| Formula | Space group | System | Functional | Result |
|---|---|---|---|---|
| ordered CdSn<sub>0.5</sub>Ge<sub>0.5</sub>P<sub>2</sub> | No. 82 | - | r2SCAN | maximum directional lattice thermal conductivity at room temperature from the Boltzmann transport equation with r2SCAN 13.96 W/mK |
| NaLaSnTe<sub>3</sub> | No. 44 | - | HSE06 | theoretical smallest direct gap 1.61 eV |
| Pt2Ga2O7 | P2/m | - | r2SCAN | magnetization M 0.00 μB per atom |
| RaTl | Cmcm | - | r2SCAN | magnetization M 0.00 μB per atom |
| ZnSb<sub>2</sub> | No. 61 | - | Boltzmann equation in r2SCAN | proportion of κ<sub>L</sub> due to wave-like phonon tunnelling at room temperature (Boltzmann equation, r2SCAN) 2.61 %; r2SCAN Boltzmann-transport lattice thermal conductivity anisotropy (highest/lowest direction) at room temperature 1.67; lowest directional κ<sub>L</sub> at room temperature (r2SCAN, phonon BTE) 5.02 W/mK; mean relative phonon linewidth at room temperature (BTE, r2SCAN) 0.91 %; r2SCAN BTE lattice thermal conductivity at room temperature, averaged over x, y and z 6.44 W/mK |
| HfSnS<sub>3</sub> | No. 36 | - | r2SCAN+rVV10 | shear modulus μ 31 GPa; elastic modulus 75 GPa |
| ScZr<sub>2</sub>Rh<sub>2</sub>PtIn<sub>3</sub>(120) surface | No. 38 | - | LDA | surface energy per unit area 1.64 J m⁻² |
| Ca<sub>4</sub>Tb<sub>2</sub>Pb<sub>2</sub>CO | No. 123 | - | r2SCAN | D<sub>calc</sub> 6.52 g/cm³; E<sub>hull</sub> (compound itself excluded from the hull) 9 meV/atom; density of states at the Fermi level 0.05 per eV per atom |
| PdAsP | Cc | temperature: 300, mass of: P, mass: 74.9 | Boltzmann equation in r2SCAN, with P's mass set to 74.9 | coherence fraction κ<sub>C</sub>/(κ<sub>P</sub> + κ<sub>C</sub>) at room temperature from r2SCAN BTE calculations with one element's mass modified 0.00 %; four-phonon scattering fraction for heat-carrying modes at room temperature from the Boltzmann transport equation with r2SCAN and an altered atomic mass for one element 9.0 %; phonon mean free path at 50% cumulative lattice thermal conductivity at room temperature (BTE, r2SCAN, one element's mass changed) 127.8 nm; lattice thermal conductivity along the a axis at room temperature from the Boltzmann transport equation in r2SCAN with the atomic mass of one element changed 19.14 W/mK; b-direction κ<sub>ph</sub> at room temperature from the Peierls–Boltzmann equation at the r²SCAN level, with one element assigned a different atomic mass 29.38 W/mK; c-axis lattice thermal conductivity at room temperature from the Boltzmann transport equation in r2SCAN with the atomic mass of one element altered 33.03 W/mK |
| NaLi<sub>2</sub>Bi | No. 225 | - | r2SCAN+rVV10 | shear modulus μ 23 GPa; elastic modulus 54 GPa |
| Zr<sub>5</sub>O<sub>2</sub>N | No. 15 | - | isotropic Eliashberg theory in r2SCAN | isotropic Eliashberg T<sub>c</sub> 1.3 K |
| CdNiPt<sub>2</sub>O<sub>6</sub> | No. 65 | - | r2SCAN+U | shear modulus μ 77 GPa; elastic modulus 206 GPa |
| RbMn<sub>4</sub>O<sub>8</sub> | No. 10 | - | r2SCAN | shear modulus μ 59 GPa; elastic modulus 156 GPa |
| γ-selenium(IV) oxide | - | - | r2SCAN | r2SCAN electronic dielectric constant 3.98 |
| MgBi2O | Pmna | - | r2SCAN | second-highest principal plasma energy divided by the highest 0.60; fraction of incident solar radiation absorbed by a flat surface 16 %; visible light transmittance of a film 10 nm thick 16 %; −ε<sub>1</sub>/ε<sub>2</sub> at 633 nm 1.30; R(633 nm) 89 %; 633 nm reflectivity contrast between light polarizations 4 points |
| half-Heusler ZrCoBi | - | - | r2SCAN | D<sub>calc</sub> 10.09 g/cm³; E<sub>hull</sub> (compound itself excluded from the hull) -94 meV/atom; cohesive energy 4.65 eV atom⁻¹ |